According to r2SCAN+rVV10, Pd5InAs [P4/mmm] has a calculated band gap of 0.00 eV.

According to HSE06 hybrid DFT, orthorhombic AgCd2AlS4 [Pmn2_1] has a calculated band gap of 2.65 eV.